DFT results

Within r²SCAN, LaNiRhSi2 (P4/nmm) is found to have a principal EFG component V<sub>zz</sub> at the La site of 1.13 ×10²¹ V/m², an EFG asymmetry parameter η at the La site of 0.00, a magnitude of the La quadrupole coupling constant of 5.61 MHz, a highest-frequency La NQR line of 1.20 MHz, a principal EFG component V<sub>zz</sub> at the Ni site of -1.11 ×10²¹ V/m² and an EFG asymmetry parameter η at the Ni site of 0.00.